First-principles data

At the DFT (PBEsol) level, Al<sub>7</sub>Cu<sub>6</sub>Pt (P2/m) shows a formation energy of -0.30 eV per atom.
According to AM05, LaZr (Pm-3m) has a formation energy of 0.27 eV per atom.
At the WC level, SnMgSTe (Amm2) (remark: doubtful: it includes the strain energy of another functional's geometry) shows a formation energy of -0.63 eV per atom.
At the HSE06 hybrid DFT level, Cd<sub>2</sub>SnSTe<sub>2</sub> (C2/m) (remark: doubtful: it includes the strain energy of another functional's geometry) shows a formation energy of -0.37 eV per atom.
According to r²SCAN+rVV10, Ni<sub>3</sub>Pt<sub>4</sub>Cu (I4/mmm) has a formation energy of -0.13 eV per atom.
According to SCAN, Pt<sub>2</sub>TaSe<sub>4</sub>STe (Cm) (remark: doubtful: it includes the strain energy of another functional's geometry) has a formation energy of -0.50 eV per atom.
At the vdW-DF3-opt1 level, In<sub>2</sub>Ti<sub>6</sub>N (P4/mmm) (remark: doubtful: it includes the strain energy of another functional's geometry) shows a formation energy of -0.62 eV per atom.
According to MS-B86bl, PbCuDy (F-43m) has a formation energy of -0.35 eV per atom.
According to PET-OMat-S (machine-learned potential), AlCuCoTi (F-43m) has a formation energy of -0.42 eV per atom.
At the DFT (PBEsol) level, CuIrS<sub>4</sub> (P2/m) shows a formation energy of -0.32 eV per atom.
At the DFT-LDA level, Pt<sub>2</sub>RhRu<sub>3</sub> (P3m1) (remark: doubtful: it includes the strain energy of another functional's geometry) shows a formation energy of 0.01 eV per atom.
At the SCAN+rVV10 level, PtAuPb2 (P-3m1) shows a formation energy of -0.18 eV per atom.
At the r2SCAN meta-GGA level, Fe<sub>2</sub>LaMgSb<sub>2</sub> (P-3m1) (remark: doubtful) shows a formation energy of -0.34 eV per atom.
At the MS1 level, IrTaNb<sub>2</sub>O<sub>8</sub> (Imm2) shows a formation energy of -2.21 eV per atom.
According to DFT-LDA, Al<sub>2</sub>Au<sub>5</sub>Ca<sub>2</sub> (P4/mmm) has a formation energy of -0.62 eV per atom.
At the DFT (PBEsol) level, CdTiGa2 (P4/mmm) shows a formation energy of -0.28 eV per atom.
At the DFT-LDA level, CrRuLaSi<sub>2</sub> (I-4m2) shows a formation energy of -0.60 eV per atom.
According to DFT (PBEsol), FeMn<sub>3</sub>Pt<sub>4</sub> (I4/mmm) (remark: not the ground state) has a formation energy of -0.20 eV per atom.
At the DFT (PBEsol) level, NaCa2GaO4 (I-42m) shows a formation energy of -2.40 eV per atom.
At the WC level, Co<sub>2</sub>PtCuO<sub>4</sub> (P2/m) (remark: doubtful: it includes the strain energy of another functional's geometry) shows a formation energy of -0.91 eV per atom.
At the DFT (PBEsol) level, LaGeNO<sub>2</sub> (Pmma) shows a formation energy of -1.95 eV per atom.
At the HSE06 hybrid DFT level, Ta<sub>6</sub>CN<sub>5</sub> (Amm2) (remark: doubtful: it includes the strain energy of another functional's geometry) shows a formation energy of -1.20 eV per atom.
According to DFT-LDA, Zn<sub>3</sub>Mg<sub>3</sub>S<sub>4</sub>Se<sub>2</sub> (P3m1) (remark: doubtful: it includes the strain energy of another functional's geometry) has a formation energy of -1.08 eV per atom.
According to RPA@r²SCAN, AlCo<sub>4</sub>Nb (F-43m) has a formation energy of -0.14 eV per atom.
At the HSE06 hybrid DFT level, Mn3Co4Sn2 (P-3m1) (remark: doubtful) shows a formation energy of -0.22 eV per atom.
According to HSE06 hybrid DFT, Cs2Sr2STe2 (C2/m) has a formation energy of -1.55 eV per atom.
According to revTPSS, Zn3Hg5Se4Te4 (P3m1) (Cm order with 50% unlike pairs) (remark: doubtful: it includes the strain energy of another functional's geometry) has a formation energy of -0.23 eV per atom.
At the PET-OMat-S (machine-learned potential) level, Zn<sub>3</sub>Pt<sub>2</sub>Ce (P6/mmm) shows a formation energy of -0.67 eV per atom.
At the HSE06 hybrid DFT level, Sn<sub>4</sub>C<sub>5</sub> (C2/m) (remark: doubtful: it includes the strain energy of another functional's geometry) shows a formation energy of 1.81 eV per atom.
According to HSE06+D3(BJ), Bi<sub>2</sub>SrS<sub>4</sub> (R3m) (R3m order with 10% unlike pairs) (remark: doubtful: it includes the strain energy of another functional's geometry) has a formation energy of -0.89 eV per atom.
According to HSE06 hybrid DFT, tribarium dinitride (P-3m1) has a formation energy of -0.32 eV per atom. Measurements on Ba3N2 (phase not stated) find a formation enthalpy of -363 kJ/mol (298 K).
According to r²SCAN-L, TiTa4Mn5 (P4/mmm) has a formation energy of -0.27 eV per atom.